Simulation summary

Calculations on Sc4Cu3In (space group R-3m) with DFT-r2SCAN yield an elastic constant C$_{11}$ of 146 GPa, an elastic constant C$_{12}$ of 72.6 GPa, an elastic constant C$_{13}$ of 49.7 GPa, an elastic constant C$_{33}$ of 163 GPa, an elastic constant C$_{44}$ of 36.2 GPa and an elastic constant C$_{14}$ of -12.4 GPa. With r²SCAN+rVV10, we obtain for C20H10Br2N2 (space group C2/c) a closest C–H contact distance of 1.08 Å, a closest C–N contact distance of 1.32 Å, a shortest C–C bond length of 1.37 Å and a closest C–Br contact distance of 1.89 Å. Calculations on Ac2HfO2N2 (space group I4/mmm) with DFT-r2SCAN yield an energy above the convex hull of 21 meV atom⁻¹, a cohesive energy E$_c$ of 6.68 eV atom⁻¹, a crystal density of 9.93 g/cm^3 and a formation enthalpy with spin-orbit coupling of -2.582 eV atom⁻¹. With DFT-r2SCAN, we obtain for Ba$_2$GeSi (space group P2$_1$/m, #11) an avg. Im ε$_{inter}$ for λ from 800 to 2500 nm of 12. With DFT-r2SCAN, we obtain for HfNi$_5$P$_2$ (space group Immm, #71) an electric field gradient (EFG) V$_{zz}$ at hafnium nuclei of 8.12 ×10²¹ V/m², an asymmetry parameter η of the Hf EFG tensor of 0.61, a Hf quadrupolar coupling magnitude of 662 MHz, a max. NQR freq. (Hf) of 136 MHz, an electric field gradient (EFG) V$_{zz}$ at phosphorus nuclei of 1.94 ×10²¹ V/m² and an asymmetry parameter η of the P EFG tensor of 0.39. With r²SCAN+rVV10, we obtain for La$_2$YHfAs$_4$ (space group P2/m, #10) a real part of the dielectric constant at a wavelength of 633 nm of 11 and an imaginary dielectric function ε$_2$(633 nm) of 9.1. With DFT-r2SCAN, we obtain for HfNi$_2$Cu (space group I4/mmm, #139) a formation energy from the elements of -0.3 eV atom⁻¹. Calculations on CaMgNi (space group P-62m) with DFT-r2SCAN yield a real part of the dielectric constant at a wavelength of 633 nm of -11 and an imaginary dielectric function ε$_2$(633 nm) of 18. Calculations on SrPd(PO$_4$)$_2$ (space group C2/c, #15) with DFT-r2SCAN yield an electric field gradient (EFG) V$_{zz}$ at strontium nuclei of -6.16 ×10²¹ V/m², an asymmetry parameter η of the Sr EFG tensor of 0.35, a Sr quadrupolar coupling magnitude of 45.5 MHz, a max. NQR freq. (Sr) of 7.50 MHz, an electric field gradient (EFG) V$_{zz}$ at phosphorus nuclei of -2.70 ×10²¹ V/m² and an asymmetry parameter η of the P EFG tensor of 0.26. Calculations on RbP2Po (space group P21/m) with r²SCAN+rVV10 yield a mean atomic volume of 31 A^3/atom. Calculations on YAgZn$_3$ (space group Cmcm, #63) with DFT-r2SCAN yield a CIELAB lightness L* of 83, a CIELAB a* of 3, a b* coordinate in CIELAB colour space of 21 and a CIE 1976 a,b chroma of 21. Calculations on La$_2$IrS$_5$ (space group Pbam, #55) with DFT-r2SCAN (remark: metallic, and in good metals electrons carry most of the heat) yield a K/μ of 2.16, a longitudinal elastic wave velocity (v$_l$) of 4.67 km/s, a transverse sound velocity of 2.50 km/s, a Debye sound velocity v$_D$ of 2.79 km/s, a Debye temperature T$_D$ of 299 K and a minimum lattice thermal conductivity of 0.70 W/(m·K).